Simulation summary

Crystal & Symmetry & System & Method & Remark & Result \\
\hline
tetragonal barium titanium oxide & P4mm & C_Ti & DFT-HSE06 & the perfect host is probably unstable at 0 K; this charge state isn't settled & shortest C–O separation, defect charge +4 1.28 Å; C displacement from the ideal lattice site, charge state +4 1.01 Å; shortest C–O separation, defect charge +3 1.29 Å; C displacement from the ideal lattice site, charge state +3 0.97 Å; shortest C–O separation, defect charge 0 1.27 Å; C displacement from the ideal lattice site, charge state 0 0.92 Å \\
ferroelectric LN & - & C_O & DFT-HSE06 & - & shortest C–O separation, defect charge +4 1.28 Å; C displacement from the ideal lattice site, charge state +4 1.65 Å; shortest C–Nb separation, defect charge -2 1.87 Å; C displacement from the ideal lattice site, charge state -2 0.09 Å \\
rutile germanium oxide & - & C_Ge & DFT-HSE06 & this charge state isn't settled & shortest C–O separation, defect charge 0 1.28 Å; C displacement from the ideal lattice site, charge state 0 1.05 Å \\